DFT results

At the r2SCAN on r2SCAN+rVV10 geometries level, a free-standing (001) film of 2 cation layers cut from α-PbO2-type (Pbcn) SnO2 (indexed on a 4.7 × 5.7 × 5.2 Å cell, bare) (remark: not checked against measurements) shows a total energy of the uncleaved crystal relative to that of bulk rutile (space group P42/mnm) of 50.4 meV per cation.